Calculated properties

formula  system  functional  result
gas-phase abstraction Ru(cod)(CO)3 + NH2 → Ru(cyclo[CH2CH2CHCHCH2CHCHCH])(CO)3 + NH3  cod: 1,5-cyclooctadiene  ωB97X-D3(BJ)  Hirshfeld atomic charge of ruthenium in product 1 0.29 e; newly formed N–H bond distance in product 2 1.01 Å; Mayer bond order of the new N-H bond in the second product 1.00; Hirshfeld charge of the nitrogen atom in the second product -0.33 e
the gas-phase abstraction Ru(cymene)(chd) + CH3 → Ru(cyclo[CH2CHCHCHCHCH])(cymene) + CH4  chd: 1,3-cyclohexadiene, cymene: p-cymene  ωB97X-D3(BJ)  Hirshfeld atomic charge of ruthenium in product 1 0.29 e; newly formed C–H bond distance in product 2 1.10 Å; Mayer bond order of the new C-H bond in the second product 1.00; Hirshfeld charge of the carbon atom in the second product -0.17 e